Compound & System & Theory & Remark & Result \\
\hline
OH/H-terminated Si(100)-(2×1) (one of each per dimer, all OH on the same side of the dimer row) & surface Si atom (bonded to H and 2 Si, and to C of the adsorbate; 1.4 Å below the adsorbate-free surface's top heavy atom) beside reacted CO (inserted into a surface Si-Si bond), θ = 0.85 nm⁻² & r2SCAN ΔSCF on r2SCAN+rVV10 geometries & other products may be lower & Si 2p3/2 binding energy (referenced to the vacuum level of the adsorbate-free surface, calibrated to one measured line) 103.92 eV; ΔE$_B$(Si 2p3/2) relative to the substrate line 0.35 eV; Si 2p3/2 BE shift from the substrate line (initial-state part only) -0.05 eV; Si 2p3/2 final-state shift vs. the substrate line 0.40 eV \\
bare β-Si3N4(0001) & surface Si atom (bonded to 3 N, and to Cl of the adsorbate; 0.2 Å below the adsorbate-free surface's top heavy atom) beside reacted AlMe2Cl (split into Al (on N), 2 × CH3 (on Si) and Cl (on Si)), coverage 0.67 per nm² & r2SCAN ΔSCF on r2SCAN+rVV10 geometries & its lab check passed, but had no case like this; the surface is metastable, as it has a lower form; other products may be lower & Si 2p3/2 binding energy (referenced to the vacuum level of the adsorbate-free surface, calibrated to one measured line) 107.82 eV; ΔE$_B$(Si 2p3/2) relative to the substrate line 1.01 eV; Si 2p3/2 BE shift from the substrate line (initial-state part only) 1.00 eV; Si 2p3/2 final-state shift vs. the substrate line 0.01 eV \\
clean AlN(10-10) & Si atom (bonded to 3 C and Cl) of intact adsorbed SiMe3Cl, θ = 1.08 nm⁻² & PBEsol ΔSCF on r2SCAN+rVV10 geometries & its lab check passed, but had no case like this; at best metastable, as a reacted form is lower & Si 2p3/2 binding energy (referenced to the vacuum level of the adsorbate-free surface, calibrated to one measured line) 106.76 eV \\
a-SiO$_2$ with OH coverage of 4.1 nm⁻² & Si atom (in Cl3Si2; bonded to 3 Cl and Si) of the adsorbed product of the step O-H* + (O)2Si(SiCl3)Cl* → (O)3Si(SiCl3)* + HCl (earlier: Si2Cl6 binds at O-H and loses Cl as HCl, then the grafted group loses Cl as HCl to another O-H; SiCl3 = trichlorosilyl), θ = 0.69 nm⁻² & HSE06 ΔSCF on r2SCAN+rVV10 geometries & its lab check passed, but had no case like this; one small patch, and a learned potential made the glass; the surface is metastable, as it has a lower form; the product may have lower forms & Si 2p3/2 binding energy (referenced to the vacuum level of the adsorbate-free surface, calibrated to one measured line) 108.69 eV; ΔE$_B$(Si 2p3/2) relative to the substrate line -0.22 eV \\
clean (010) face of orthorhombic NiSi (Pnma, shortest axis b) & Si atom (in C3H9Si; bonded to 3 C, and to Si of the surface) of reacted SiMe3Cl (split into C3H9Si (on Si) and Cl (on Si)), θ = 0.89 nm⁻² & PBEsol ΔSCF on r2SCAN+rVV10 geometries & its lab check passed, but had no case like this; the thin slab distorts; the surface is metastable, as it has a lower form; other products may be lower & Fermi-referenced Si 2p3/2 XPS binding energy calibrated to a single measured peak 99.49 eV; ΔE$_B$(Si 2p3/2) relative to the substrate line -0.27 eV \\
4H-SiC(0001), with one H on each top Si atom & surface Si atom (bonded to H and 3 C; level with the surface's top heavy atom; one of 12 alike) & PBEsol ΔSCF on r2SCAN+rVV10 geometries & - & Si 2p3/2 binding energy (referenced to the vacuum level, calibrated to one measured line) 105.47 eV; ΔE$_B$(Si 2p3/2) relative to the substrate line -0.11 eV \\
F-terminated amorphous HfO$_2$ (6.7 F nm⁻²) & Si atom (bonded to N and 3 C) of intact adsorbed SiMe3(NMe2), θ = 0.84 nm⁻² & r2SCAN ΔSCF on r2SCAN+rVV10 geometries & its lab check passed, but had no case like this; one small patch, and a learned potential made the glass; the surface is metastable, as it has a lower form & Si 2p3/2 binding energy (referenced to the vacuum level of the adsorbate-free surface, calibrated to one measured line) 106.57 eV \\
monoclinic ZrO$_2$(-111) hydroxylated to 4.5 bridged OH groups/nm² & Si atom (in C4H12NSi; bonded to 2 H and N, and to O of the surface) of the adsorbed product of the step O-H* + SiH2(NEt2)2 → O-SiH2(NEt2)* + HNEt2, θ = 0.75 nm⁻² & HSE06 ΔSCF on r2SCAN+rVV10 geometries & its lab check passed, but had no case like this; the product may have lower forms & Si 2p3/2 binding energy (referenced to the vacuum level of the adsorbate-free surface, calibrated to one measured line) 106.17 eV \\
gaseous hexachlorodisilane (Si2Cl6) & Si atom (bonded to 3 Cl and Si; one of 2 alike), free molecule & r2SCAN ΔSCF on r2SCAN+rVV10 geometries & - & Si 2p3/2 binding energy (referenced to the vacuum level, calibrated to one measured line) 109.18 eV; ΔBE(Si 2p3/2) vs. gas-phase SiH$_4$ (reference Si bonded to 4 H) 2.08 eV; initial-state part of BE(Si 2p3/2) − BE(2p3/2 of Si bonded to 4 H in SiH$_4$ gas) 3.13 eV; screening contribution to the Si 2p3/2 binding energy shift with respect to Si bound to 4 H atoms in gaseous SiH$_4$ -1.05 eV \\
CoSi$_2$(111) without adsorbates, its outer trilayer consisting of one Co plane between two Si planes & surface Si atom (bonded to H, 3 Co and 3 Si, and to Si of the adsorbate; 0.1 Å below the adsorbate-free surface's top heavy atom) beside reacted Si2H6 (split into SiH3 (on Co) and SiH3 (on Co and Si)), θ = 0.91 nm⁻² & RPBE ΔSCF on r2SCAN+rVV10 geometries & its lab check passed, but had no case like this; other products may be lower & Fermi-referenced Si 2p3/2 XPS binding energy calibrated to a single measured peak 99.51 eV; ΔE$_B$(Si 2p3/2) relative to the substrate line 0.02 eV \\
bare Rh(111) & Si atom (in CH3Cl2Si; bonded to C and 2 Cl, and to Rh of the surface) of reacted SiMeCl3 (split into CH3Cl2Si (on Rh) and Cl (on Rh)), coverage 1.01 per nm² & RPBE ΔSCF on r2SCAN+rVV10 geometries & its lab check passed, but had no case like this; other products may be lower & Fermi-referenced Si 2p3/2 XPS binding energy calibrated to a single measured peak 100.86 eV \\
clean RuAl(110) & Si atom (in C6H15NSi; bonded to H and N, and to 2 Ru and Al of the surface) of reacted SiH3(NiPr2) (split into C6H15NSi (on Al and Ru) and 2 × H (on Ru)), θ = 1.00 nm⁻² & r2SCAN ΔSCF on r2SCAN+rVV10 geometries & its lab check passed, but had no case like this; other products may be lower & Fermi-referenced Si 2p3/2 XPS binding energy calibrated to a single measured peak 99.77 eV \\